Simulation summary

When LiAuS₂ (#15) is calculated with SevenNet-0 (machine-learned potential), the average volume per atom is 19.6 Å^3/atom.
When an isolated sheet of Re₂Te₃S (at the lattice parameters of W₂Te₃S) is calculated with GGA-PBEsol, the mean distance to the closest neighbouring atom is 2.520 Å, the z_max − z_min of the atomic positions is 3.702 Å and the average nearest-neighbor distance at the 6-coordinate Re site is 2.637 Å.
We ran GGA-PBE on In3AlN2Sb2 (Cmm2) and found that its calculated electronic band gap is 0.00 eV.
When ZrSn₂PtTe₈ (#12) is calculated with r2SCAN meta-GGA, the average volume per atom is 32.6 Å^3/atom.